Compound & Space group & System & experiment & Functional & Result \\
\hline
pyrite-type zinc diselenide & - & -3% axial strain in the [110] direction & - & PBE+D3 & calculated E$_g$^dir 0.747 eV \\
YSc$_2$In$_2$N$_5$ & R-3m & - & - & DFT (PBEsol) & atomic volume 12.3 Å^3/atom \\
IGZO (InGaZnO$_4$) & R3m & -1.6% (0001) biaxial strain & unstrained InGaZnO4 (R-3m): band gap = 3.5 eV (single crystal) & HSEsol & calculated E$_g$^dir 2.704 eV \\
aluminum nitride (AlN) & - & -3% (11-20) biaxial strain & unstrained AlN (hexagonal, P63mc): band gap = 6.28 eV (0 K) & PBEsol0 & calculated E$_g$^dir 6.254 eV \\